Calculated properties

crystal & symmetry & system & functional & remark & result \\
\hline
La$_2$AuGe & Fm$\bar{3}$m, #225 & - & LDA & - & calculated band gap 0.00 eV \\
CoIn$_2$ & I4/mcm, #140 & - & r²SCAN & doubtful & formation energy 0.05 eV per atom \\
Nb$_2$Ag & Fmmm, #69 & on the lattice of Nb2Cu & GGA-PBEsol & without LO-TO splitting & highest zone-center phonon frequency 259 cm⁻¹ \\
Sc$_2$SbSe & P4/mmm, #123 & - & r²SCAN & - & elastic constant C13 24.49 GPa; elastic constant C33 183.1 GPa; elastic constant C44 34.37 GPa; Poisson's ratio (Hill average) 0.244; longitudinal speed of sound in a polycrystal 5.170 km/s; transverse speed of sound in a polycrystal 3.007 km/s \\
VMoIrCu & Pmmm, #47 & - & HSEsol & without LO-TO splitting & highest zone-center phonon frequency 284 cm⁻¹ \\
InGa5Te3Se3 & Cm & - & HLE17 & - & hole mass (harmonic mean over directions) 0.501 m_e \\
BaSrAgAuO$_4$ & P$\bar{1}$, #2 & - & HSE06 & - & mean electron effective mass 0.47 electron masses \\
TiAu$_2$ & I4/mmm, #139 & +2.4% uniaxial strain along [100], other dimensions held & r²SCAN & - & lowest optical phonon at the zone centre (negative if imaginary) 107.3 cm⁻¹ \\
Sr2LaCu & P4mm & - & HSE06 & - & volume 38.6 Å³ per atom \\
BaLaZnNbO$_6$ & P1, #1 & - & GGA-PBEsol & - & volume 13.0 Å³ per atom \\
LaPtZn & P6$_3$/mmc, #194 & - & HSE12 & - & calculated band gap 0.00 eV \\
Rb$_2$NaLiBr$_4$ & P4mm, #99 & - & BEEF-vdW & - & volume 35.7 Å³ per atom \\
Co4HfTiSi4 & Cmmm & - & r2SCAN+rVV10 & - & density of states within about 0.2 eV of the Fermi level 0.455 states/eV per atom \\
BeZn$_2$STe$_2$ & P6$_3$mc, #186 & -1.5% biaxial strain in the (11-20) plane & PET-OMAD-S (machine-learned potential) & without LO-TO splitting & highest zone-center phonon frequency 582 cm⁻¹ \\
HfVCN & P$\bar{6}$m2, #187 & - & BLYP & doubtful: it includes the strain energy of another functional's geometry & formation energy -0.86 eV per atom \\
RbLiHgF$_6$ & P312, #149 & - & PET-MAD-S 1.6 (machine-learned potential) & - & lowest optical phonon at the zone centre (negative if imaginary) 64.95 cm⁻¹ \\